Calculated properties

## K2CaI2Br2 (Cm)
DFT-r2SCAN results
mean electronic relative permittivity: 2.961
long-wavelength refractive index (mean over directions): 1.721

## Cu2Ga2Se3S (C2), at 4 GPa
DFT-r2SCAN results
volume: 20.0 Å³ per atom